Calculated properties

CCSD(T)//ωB97X-D3(BJ) gives the gas-phase dissociation Sn(nBu)Cl2 → SnCl2 + nBu (remark: not checked against measurements) a BDE at 0 K of 0.90 eV.
rev-vdW-DF2 predicts that the Si3H8 adsorbate on a C54-type TiSi2(111) slab with Si termination and 4.4 preadsorbed CH3CH(CH3)O per nm² (lateral cell area: 1.36 nm²) (remark: this method missed its lab check on clean surfaces; the surface itself rearranges; the layer rearranges into a lower form than its reference; an adsorbed state may be short-lived; it may split as it lands; the search may have missed a lower arrangement of the layer) has an energy of adsorption (negative = exothermic) of -0.34 eV.